Simulation summary

Sc4TeS2 (Cmcm) by r2SCAN meta-GGA -> atomic volume 20.4 Å^3/atom